When ethylenediamine-mediated hydrolysis of the Si–O linkage in the SiO2 model compound Si(OH)F2-OSiH3 under aqueous conditions (associative pathway, 3 additional explicit waters, etchant concentration 1 mol/L) is calculated with ωB97M-V/SMD//B3LYP-D4 (remark: this method missed its lab check), the gas-phase electronic part of the Gibbs energy barrier at 25 °C is 84.5 kJ/mol, the continuum solvation part of the Gibbs energy barrier at 25 °C is -29.5 kJ/mol, the zero-point part of the Gibbs energy barrier at 25 °C is -5.2 kJ/mol, the thermal enthalpy part of the Gibbs energy barrier at 25 °C is -1.0 kJ/mol and the entropic (-TΔS) part of the Gibbs energy barrier at 25 °C is 0.8 kJ/mol.
When the reaction of the F⁻ anion with Hf(OH)3–OHf(OH)3 (model compound for HfO2) that cleaves the Hf–O linkage in water (with 3 extra explicit water molecules and 1 M etchant, route where the new group first attaches to the metal) is calculated with ωB97M-V/SMD//B3LYP-D4 (remark: this method missed its lab check; the metal has fewer neighbors than in many solids, so may react far more easily than its film; the metal may hold too few waters; ωB97M-V's barriers on metals are below measured ones; forms with a further bridge, which can be much lower, were left out), the gas-phase electronic part of the Gibbs energy barrier at 25 °C is 48.7 kJ/mol, the continuum solvation part of the Gibbs energy barrier at 25 °C is 4.1 kJ/mol, the zero-point part of the Gibbs energy barrier at 25 °C is -1.9 kJ/mol, the thermal enthalpy part of the Gibbs energy barrier at 25 °C is -3.2 kJ/mol and the entropic (-TΔS) part of the Gibbs energy barrier at 25 °C is 5.5 kJ/mol.
When the aqueous Ge–Si cleavage reaction between HF2⁻ and Ge(OSiH3)2(SiH3)-SiH3 (a molecular model of SiGe with a native oxide overlayer) (associative pathway, 3 additional explicit waters, etchant concentration 1 mol/L) is calculated with ωB97M-V/SMD//B3LYP-D4 (remark: this method missed its lab check; rough, as its top isn't a saddle; ωB97M-V's barriers for Ge and SiGe are far above those from measured etch rates), the gas-phase electronic part of the Gibbs energy barrier at 25 °C is 18.7 kJ/mol, the continuum solvation part of the Gibbs energy barrier at 25 °C is 62.9 kJ/mol, the zero-point part of the Gibbs energy barrier at 25 °C is 4.4 kJ/mol, the thermal enthalpy part of the Gibbs energy barrier at 25 °C is 0.2 kJ/mol and the entropic (-TΔS) part of the Gibbs energy barrier at 25 °C is 55.7 kJ/mol.
When the reaction of the F⁻ anion with GaF2(H2O)–OGa(OH)2(H2O) (model compound for Ga2O3) that cleaves the Ga–O linkage in water (with 3 extra explicit water molecules and 1 M etchant, route where the new group first attaches to the metal) is calculated with ωB97M-V/SMD//B3LYP-D4 (remark: this method missed its lab check; the metal has fewer neighbors than in many solids, so may react far more easily than its film; the metal may hold too few waters; ωB97M-V's barriers on metals are below measured ones; forms with a further bridge, which can be much lower, were left out), the gas-phase electronic part of the Gibbs energy barrier at 25 °C is 26.2 kJ/mol, the continuum solvation part of the Gibbs energy barrier at 25 °C is 7.7 kJ/mol, the zero-point part of the Gibbs energy barrier at 25 °C is -2.1 kJ/mol, the thermal enthalpy part of the Gibbs energy barrier at 25 °C is -0.8 kJ/mol and the entropic (-TΔS) part of the Gibbs energy barrier at 25 °C is 0.5 kJ/mol.
When the aqueous cleavage of the Si-O bond of Si(OH)-O at a bridgehead of the cage Si(OSiH2O)3SiH (a cluster model of SiO2) by water (associative pathway in pure water, 3 extra explicit H2O) is calculated with ωB97M-V/SMD//B3LYP-D4 (remark: this method missed its lab check), the gas-phase electronic part of the Gibbs energy barrier at 25 °C is 59.6 kJ/mol, the continuum solvation part of the Gibbs energy barrier at 25 °C is -23.9 kJ/mol, the zero-point part of the Gibbs energy barrier at 25 °C is 3.4 kJ/mol, the thermal enthalpy part of the Gibbs energy barrier at 25 °C is -5.4 kJ/mol and the entropic (-TΔS) part of the Gibbs energy barrier at 25 °C is 59.8 kJ/mol.
We ran ωB97M-V/SMD//B3LYP-D4 on the attack of HF(aq) that breaks the Si–N bond of Si(NHSiH3)2(OH)-NHSiH3 (a cluster representing silicon nitride) (associative pathway, 3 additional explicit waters, etchant concentration 1 mol/L) (remark: this method missed its lab check; ωB97M-V's Si-N barriers are far below those from measured etch rates) and found that its gas-phase electronic part of the Gibbs energy barrier at 25 °C is -9.8 kJ/mol, its continuum solvation part of the Gibbs energy barrier at 25 °C is -10.7 kJ/mol, its zero-point part of the Gibbs energy barrier at 25 °C is 14.5 kJ/mol, its thermal enthalpy part of the Gibbs energy barrier at 25 °C is 0.5 kJ/mol and its entropic (-TΔS) part of the Gibbs energy barrier at 25 °C is 50.8 kJ/mol.
We ran ωB97M-V/SMD//B3LYP-D4 on the aqueous cleavage of the Si-N bond of Si(NH2)2-NH in the ring Si(NH2)2NH(SiH2NH) (a cluster model of silicon nitride) by HF with H3O⁺ (explicit solvation by 3 extra waters, 1 molar etchant in preassociated form, associative channel) (remark: this method missed its lab check; ωB97M-V's Si-N barriers are far below those from measured etch rates) and found that its gas-phase electronic part of the Gibbs energy barrier at 25 °C is 13.8 kJ/mol, its continuum solvation part of the Gibbs energy barrier at 25 °C is -7.4 kJ/mol, its zero-point part of the Gibbs energy barrier at 25 °C is 1.7 kJ/mol, its thermal enthalpy part of the Gibbs energy barrier at 25 °C is -3.8 kJ/mol and its entropic (-TΔS) part of the Gibbs energy barrier at 25 °C is 8.4 kJ/mol.
We ran ωB97M-V/SMD//B3LYP-D4 on aqueous Si–Si hydrolysis of the silicon model cluster Si(OH)3–SiH3 (associative pathway in pure water, 6 extra explicit H2O) (remark: this method missed its lab check) and found that its gas-phase electronic part of the Gibbs energy barrier at 25 °C is 35.9 kJ/mol, its continuum solvation part of the Gibbs energy barrier at 25 °C is 2.0 kJ/mol, its zero-point part of the Gibbs energy barrier at 25 °C is 4.2 kJ/mol, its thermal enthalpy part of the Gibbs energy barrier at 25 °C is -2.3 kJ/mol and its entropic (-TΔS) part of the Gibbs energy barrier at 25 °C is 51.0 kJ/mol.
When the hydrolysis of the Si–H bond of the silicon cluster model SiH(SiH3)2-H in water (direct reaction in pure water with 2 more waters included explicitly, no intermediate adduct) is calculated with ωB97M-V/SMD//B3LYP-D4 (remark: this method missed its lab check), the gas-phase electronic part of the Gibbs energy barrier at 25 °C is 103.6 kJ/mol, the continuum solvation part of the Gibbs energy barrier at 25 °C is -3.4 kJ/mol, the zero-point part of the Gibbs energy barrier at 25 °C is -0.9 kJ/mol, the thermal enthalpy part of the Gibbs energy barrier at 25 °C is -6.4 kJ/mol and the entropic (-TΔS) part of the Gibbs energy barrier at 25 °C is 52.9 kJ/mol.
We ran ωB97M-V/SMD//B3LYP-D4 on the hydrolysis of the Si–H bond of SiF3-H in water (associative pathway in pure water, 3 extra explicit H2O) (remark: this method missed its lab check) and found that its gas-phase electronic part of the Gibbs energy barrier at 25 °C is 93.1 kJ/mol, its continuum solvation part of the Gibbs energy barrier at 25 °C is -67.7 kJ/mol, its zero-point part of the Gibbs energy barrier at 25 °C is -2.5 kJ/mol, its thermal enthalpy part of the Gibbs energy barrier at 25 °C is -1.0 kJ/mol and its entropic (-TΔS) part of the Gibbs energy barrier at 25 °C is 42.4 kJ/mol.
We ran ωB97M-V/SMD//B3LYP-D4 on Si–Si bond breaking by HF attack on Si(SiH3)(OH)2-SiH3 in water (cluster model for Si) (associative pathway, 3 additional explicit waters, etchant concentration 1 mol/L) (remark: this method missed its lab check) and found that its gas-phase electronic part of the Gibbs energy barrier at 25 °C is 23.0 kJ/mol, its continuum solvation part of the Gibbs energy barrier at 25 °C is -13.9 kJ/mol, its zero-point part of the Gibbs energy barrier at 25 °C is 9.3 kJ/mol, its thermal enthalpy part of the Gibbs energy barrier at 25 °C is -2.0 kJ/mol and its entropic (-TΔS) part of the Gibbs energy barrier at 25 °C is 54.4 kJ/mol.
When OH⁻-induced splitting of Ge(SiH3)(OH)2-SiH3 (SiGe model cluster) at its Ge–Si bond under aqueous conditions (associative pathway, 3 additional explicit waters, etchant concentration 1 mol/L) is calculated with ωB97M-V/SMD//B3LYP-D4 (remark: this method missed its lab check; ωB97M-V's barriers for Ge and SiGe are far above those from measured etch rates), the gas-phase electronic part of the Gibbs energy barrier at 25 °C is -65.3 kJ/mol, the continuum solvation part of the Gibbs energy barrier at 25 °C is 85.3 kJ/mol, the zero-point part of the Gibbs energy barrier at 25 °C is 0.9 kJ/mol, the thermal enthalpy part of the Gibbs energy barrier at 25 °C is -2.9 kJ/mol and the entropic (-TΔS) part of the Gibbs energy barrier at 25 °C is 59.2 kJ/mol.
When the aqueous cleavage of the Si-Cl bond of Si(OSiH3)2(OH)-Cl (a cluster model of SiO2 with leftover Cl) by water (3 further explicit waters, in pure water, associative path) is calculated with ωB97M-V/SMD//B3LYP-D4 (remark: this method missed its lab check), the gas-phase electronic part of the Gibbs energy barrier at 25 °C is -2.1 kJ/mol, the continuum solvation part of the Gibbs energy barrier at 25 °C is -12.7 kJ/mol, the zero-point part of the Gibbs energy barrier at 25 °C is 9.4 kJ/mol, the thermal enthalpy part of the Gibbs energy barrier at 25 °C is -1.2 kJ/mol and the entropic (-TΔS) part of the Gibbs energy barrier at 25 °C is 48.5 kJ/mol.
When the aqueous cleavage of the Si-Si bond of Si(OH)F2-SiH3 (a cluster model of silicon) by HF (3 further explicit waters, etchant at 1 mol/L, associative path) is calculated with ωB97M-V/SMD//B3LYP-D4 (remark: this method missed its lab check), the gas-phase electronic part of the Gibbs energy barrier at 25 °C is 84.2 kJ/mol, the continuum solvation part of the Gibbs energy barrier at 25 °C is -41.6 kJ/mol, the zero-point part of the Gibbs energy barrier at 25 °C is 5.0 kJ/mol, the thermal enthalpy part of the Gibbs energy barrier at 25 °C is 0.8 kJ/mol and the entropic (-TΔS) part of the Gibbs energy barrier at 25 °C is 48.0 kJ/mol.
We ran ωB97M-V/SMD//B3LYP-D4 on Si(OSiH3)2(CH3)–OSiH3 + HF·H3O⁺ (aqueous Si–O cleavage, low-k OSG cluster model) (3 additional explicit water molecules, 1 M preassociated etchant, direct pathway without adduct formation) (remark: this method missed its lab check) and found that its gas-phase electronic part of the Gibbs energy barrier at 25 °C is 22.7 kJ/mol, its continuum solvation part of the Gibbs energy barrier at 25 °C is -13.6 kJ/mol, its zero-point part of the Gibbs energy barrier at 25 °C is 12.8 kJ/mol, its thermal enthalpy part of the Gibbs energy barrier at 25 °C is -2.3 kJ/mol and its entropic (-TΔS) part of the Gibbs energy barrier at 25 °C is 62.9 kJ/mol.
When the aqueous oxidation of the Ge-H bond of Ge(GeH3)3-H (a cluster model of germanium) by H2O2 (3 further explicit waters, etchant at 1 mol/L, one-step oxidation) is calculated with ωB97M-V/SMD//B3LYP-D4 (remark: this method missed its lab check; B3LYP-D4 and ωB97M-V disagree, so the saddle may be misplaced; probably too high, as this functional overestimates saddles with a long O-O bond; ωB97M-V's barriers for Ge and SiGe are far above those from measured etch rates), the gas-phase electronic part of the Gibbs energy barrier at 25 °C is 75.1 kJ/mol, the continuum solvation part of the Gibbs energy barrier at 25 °C is 34.4 kJ/mol, the zero-point part of the Gibbs energy barrier at 25 °C is -6.7 kJ/mol, the thermal enthalpy part of the Gibbs energy barrier at 25 °C is 2.3 kJ/mol and the entropic (-TΔS) part of the Gibbs energy barrier at 25 °C is 47.1 kJ/mol.